Computed values

When the gas-phase dissociation P(NEtMe)2(OH) → P(NEtMe)2 + OH is calculated with r2SCAN-D4//ωB97X-D3(BJ) (remark: not checked against measurements), the bond strength (BDE, 0 K) is 3.94 eV. We ran B2GP-PLYP-D3(BJ)//ωB97X-D3(BJ) on the gas-phase dissociation Pd(OH)(hfac) → Pd(hfac) + OH (hfac: hexafluoroacetylacetonato) (remark: not checked against measurements) and found that its bond strength (BDE, 0 K) is 2.30 eV.